Relaxed structures from a DFT study of Pt on Mg's site in MgZnSe2 (P-4m2)

They can include metastable forms and reference structures, such as a clean host or a free molecule. Learned potentials proposed many of the starting structures, and made any amorphous part.

A periodic cell (Mg11PtSe24Zn12, charge +2, net moment 2 μB), relaxed in DD-RSH-CAM:
48
Lattice="-4.0806 -8.1612 -5.8158 4.0806 -8.1612 5.8158 -8.1612 4.0806 5.8158" pbc="T T T"
Zn -6.267 -6.143 -2.82
Se -2.058 -12.191 -1.495
Se -6.106 -8.172 -1.488
Se -6.177 -4.085 -1.503
Se -2.095 -4.088 -1.537
Se -2.042 -8.145 -1.446
Pt -0.007 -16.308 0
Mg -4.107 -12.202 0.003
Mg -8.192 -4.115 0.049
Mg -4.125 -4.114 0.004
Mg -4.092 -8.192 0.062
Se -0.102 -14.408 1.501
Se 0.007 -10.207 1.543
Se -8.122 -6.159 1.502
Se -4.069 -6.134 1.516
Se 0.018 -6.063 1.502
Se -8.18 -2.046 1.481
Se -4.074 -2.043 1.463
Se 0.11 -1.899 1.463
Se -4.106 -10.233 1.582
Zn -6.179 -10.159 2.906
Zn -2.041 -10.189 2.939
Zn -6.089 -6.144 2.921
Zn -2.032 -6.105 2.894
Zn -10.149 -2.087 2.933
Zn -6.123 -2.094 2.877
Zn -2.092 -1.982 2.893
Zn -10.047 -6.058 2.979
Se -1.996 -4.033 4.241
Se -6.268 -12.365 4.331
Se -6.115 -8.186 4.34
Se -1.964 -8.137 4.3
Se 2.171 -8.062 4.309
Se -6.124 -4.101 4.296
Se -6.118 -0.058 4.29
Mg -4.053 -4.069 5.737
Mg -8.174 0.008 5.73
Mg -4.032 -8.178 5.779
Mg -8.164 -8.149 5.797
Mg -8.126 -4.066 5.838
Mg -4.084 -0.021 5.801
Mg 0.03 -8.134 5.852
Se -4.089 -6.112 7.254
Se -0.04 -6.084 7.323
Se -4.07 -2.063 7.291
Zn -2.1 -6.281 8.641
Zn -6.086 -1.883 8.639
Zn -6.072 -6.169 8.671

A periodic cell (Mg11PtSe24Zn12, charge +1, net moment 1 μB), relaxed in DD-RSH-CAM:
48
Lattice="-4.0806 -8.1612 -5.8158 4.0806 -8.1612 5.8158 -8.1612 4.0806 5.8158" pbc="T T T"
Zn -2.07 -6.144 -2.854
Zn -6.303 -6.104 -2.752
Se -2.035 -12.194 -1.503
Se -2.081 -4.061 -1.5
Se -6.14 -8.166 -1.447
Se -2.039 -8.147 -1.428
Se -6.208 -4.047 -1.439
Mg -0.019 -12.269 0.048
Mg -4.083 -12.224 -0.007
Mg -8.286 -4.13 0.014
Mg -4.123 -4.107 0.026
Mg -4.097 -8.191 0.067
Se 0.096 -1.811 1.42
Se -8.157 -6.162 1.504
Se -4.073 -6.141 1.543
Se 0.041 -6.044 1.504
Se -8.251 -2.074 1.488
Se -4.077 -2.037 1.486
Se -0.193 -14.349 1.636
Se -4.086 -10.244 1.57
Se 0.04 -10.2 1.564
Zn -6.181 -10.27 2.888
Zn -2.023 -10.195 2.936
Zn -6.125 -6.194 2.923
Zn -2.006 -6.103 2.9
Zn -6.161 -2.127 2.855
Zn -2.036 -1.939 2.861
Zn -10.124 -6.053 2.954
Se -6.238 -12.487 4.191
Se -1.979 -4.012 4.224
Se -6.162 -8.264 4.319
Se -1.933 -8.142 4.308
Se 2.287 -8.089 4.348
Se -6.136 -4.135 4.284
Se -6.147 -0.09 4.256
Mg -4.052 -8.241 5.73
Mg -4.047 -4.088 5.713
Pt -7.942 -12.015 5.827
Mg 0.136 -8.168 5.804
Mg -4.134 -0.032 5.807
Mg -8.16 0.088 5.772
Mg -8.124 -4.062 5.857
Se -4.107 -6.169 7.183
Se -0.007 -6.129 7.288
Se -4.088 -2.086 7.273
Zn -2.092 -6.341 8.546
Zn -6.027 -6.124 8.714
Zn -6.075 -1.956 8.696

A periodic cell (Mg11PtSe24Zn12, charge -1, atomic moments summing to 0.8 μB), relaxed in r2SCAN+rVV10 with forces of up to 0.12 eV/Å left:
48
Lattice="-4.0806 -8.1612 -5.8158 4.0806 -8.1612 5.8158 -8.1612 4.0806 5.8158" pbc="T T T"
Zn -2.136 -10.248 -2.936
Zn -2.074 -6.135 -2.796
Zn -6.293 -6.135 -2.715
Se -2.033 -12.271 -1.529
Se -6.168 -8.231 -1.456
Se -2.018 -8.213 -1.488
Se -2.049 -4.048 -1.461
Se -6.223 -4.05 -1.416
Mg 0.011 -8.255 0.043
Mg -4.075 -8.161 -0.007
Mg -8.338 -4.075 0.044
Mg -4.113 -4.071 0.029
Mg -0.014 -4.01 0.097
Se 0.058 -10.349 1.506
Se -4.031 -10.213 1.509
Se 0.014 -6.154 1.507
Se -8.196 -6.133 1.536
Se -4.074 -6.132 1.536
Se 0.007 -1.901 1.465
Se -8.231 -2.032 1.56
Se -4.08 -2.038 1.561
Se -0.142 -14.184 1.841
Zn -1.968 -10.259 2.879
Zn -6.1 -10.209 2.86
Zn 2.065 -10.161 2.95
Zn 2.03 -6.166 2.931
Zn -6.135 -6.117 2.891
Zn -2.012 -6.148 2.913
Zn -1.949 -2.061 2.859
Zn -6.149 -2.041 2.906
Se -6.183 -12.254 4.173
Se -6.063 -8.169 4.237
Se -1.946 -8.2 4.287
Se -6.125 -4.088 4.286
Se -2.026 -4.105 4.293
Se -6.172 -0.013 4.307
Se 2.227 -8.125 4.372
Pt -7.935 -11.482 5.696
Mg -8.113 -8.513 5.728
Mg -4.035 -8.209 5.775
Mg 0.125 -8.169 5.83
Mg -4.072 -4.098 5.798
Mg 0.02 -4.103 5.813
Mg -4.135 -0.015 5.84
Se -4.108 -6.166 7.286
Se -4.096 -2.07 7.33
Se -0.032 -6.133 7.365
Zn -2.109 -6.167 8.697
